Calculated properties

Task: estimate the r2SCAN result for YNiGa3Al (Cmcm).
Answer: interband imaginary permittivity ε″ at 0.5 eV 73, interband imaginary permittivity ε″ at 0.75 eV 50, interband imaginary permittivity ε″ at 1 eV 38, interband imaginary permittivity ε″ at 1.25 eV 33, interband imaginary permittivity ε″ at 1.5 eV 32 and interband imaginary permittivity ε″ at 2 eV 27

Q: What does HSE06 give for Li3SbS4 (I-42m, tetragonal)?
A: The theoretical energy gap is 3.33 eV.

Q: What does r2SCAN give for Pt2AlSi (P4mm, tetragonal)?
A: The Pt 5d contribution to N(EF) in states per eV per Pt atom is 0.18, the Al 3p contribution to N(EF) in states per eV per Al atom is 0.35 and the Si 3p contribution to N(EF) in states per eV per Si atom is 0.27.

Q: What does r2SCAN give for Rb4SrCd3F12 (Im-3m, cubic)?
A: The Rb-site Vzz is 1.80 ×10²¹ V/m², the ηQ(Rb) is 0.00, the absolute value of the nuclear quadrupole coupling constant of rubidium is 5.81 MHz, the highest nuclear quadrupole resonance frequency of rubidium is 2.91 MHz, the Sr-site Vzz is 0.00 ×10²¹ V/m² and the Cd-site Vzz is -4.50 ×10²¹ V/m².

Task: estimate the r2SCAN+rVV10 result for Y2H2BrCl3 (P3m1, trigonal).
Answer: mh* (ab plane) 2.3 mₑ and hole effective mass along [001] 3.1 mₑ

Task: estimate the r2SCAN result for CaAgP (P4/nmm).
Answer: average volume of calcium atoms by Bader partitioning 13.9 Å³, average volume of silver atoms by Bader partitioning 18.3 Å³ and average volume of phosphorus atoms by Bader partitioning 29.3 Å³

Q: What does r2SCAN give for Sc4FeSb (C2/c)?
A: The μ_Fe is -2.01 Bohr magnetons.

Q: What does r2SCAN shifted to the HSE06 gap give for LiBSe3 (P-1)?
A: The refractive index n at 37° from [100] (λ = 589 nm) is 1.92, the principal refractive index at 589 nm (axis inclined 49° to c) is 2.61 and the principal refractive index at 589 nm (axis inclined 41° to c) is 2.88.

Q: What does r2SCAN give for SrZnGa2Al (I-4m2, tetragonal)?
A: The 3d-projected electron count per Zn site in the occupied bands is 10, the barycentre of the filled part of the Zn 3d band referenced to the Fermi energy is -7.56 eV, the 4s-projected electron count per Ga site in the occupied bands is 1.2, the barycentre of the filled part of the Ga 4s band referenced to the Fermi energy is -6.77 eV, the 4p-projected electron count per Ga site in the occupied bands is 2.8 and the barycentre of the filled part of the Ga 4p band referenced to the Fermi energy is -2.69 eV.

Q: What does r2SCAN give for Ba3GaN3 (P6_3/m, hexagonal)?
A: The rate of change of the band gap with pressure is 5.0 meV/GPa, the theoretical band gap volume deformation potential is -0.22 eV, the theoretical hydrostatic deformation potential of the lowest direct gap (dE/d ln V) is -0.44 eV and the bulk modulus (K) is 43.2 GPa.

Task: estimate the r2SCAN+U+rVV10 result for Fe2SbCl8 (C2/m, monoclinic).
Answer: average iron spin moment with its induced spin polarisation included 4.5 Bohr magnetons

Q: What does r2SCAN give for Ca5AuSn4 (P4/mmm, tetragonal)?
A: The interband imaginary permittivity ε″ at 0.5 eV is 41, the interband imaginary permittivity ε″ at 0.75 eV is 29, the interband imaginary permittivity ε″ at 1 eV is 21, the interband imaginary permittivity ε″ at 1.25 eV is 22, the interband imaginary permittivity ε″ at 1.5 eV is 13 and the interband imaginary permittivity ε″ at 2 eV is 9.3.

Task: estimate the r2SCAN result for La2Co2Cl (P-6m2, hexagonal).
Answer: La 5d contribution to N(EF) in states per eV per La atom 0.71, La 4f contribution to N(EF) in states per eV per La atom 0.066, Co 3d contribution to N(EF) in states per eV per Co atom 0.60 and Cl 3p contribution to N(EF) in states per eV per Cl atom 0.023

Task: estimate the r2SCAN result for NiPdTe (Pnma, orthorhombic).
Answer: DOS at EF 0.48 per eV per atom

Q: What does r2SCAN give for TaVB (Pnma, orthorhombic)?
A: The Ta 5d contribution to N(EF) in states per eV per Ta atom is 0.47, the V 3d contribution to N(EF) in states per eV per V atom is 0.94 and the B 2p contribution to N(EF) in states per eV per B atom is 0.14.

Q: What does HSE06 give for Al2SnO5 (Cmcm, orthorhombic)?
A: The theoretical smallest valence-to-conduction band separation at the same k-point is 5.23 eV, the theoretical energy gap including spin-orbit interaction is 5.10 eV and the theoretical SOC-corrected minimum direct gap is 5.23 eV.